crystal; case; functional; remark; segregation energy from the same defect in bulk NiSi (negative if bound) [eV]
diffusion of the Ni self-interstitial along the coincidence interface of Pnma NiSi(010) with Ta-terminated WC-type TaN(0001); 5:19 coincidence cell, rotation angle 7.4°, TaN strained by 3.5% and -3%; RPBE; "the same calculation in r2SCAN missed its lab check; an idealized interface; the defect's lowest form includes an antisite, and might come apart"; -1.22
diffusion of the interstitial B along the (110) twin boundary in MnP-type NiSi; -; GGA-PBEsol; "not checked against measurements; the defect's lowest form includes an antisite, and might come apart; some host atoms leave their sites in the lowest form"; -0.37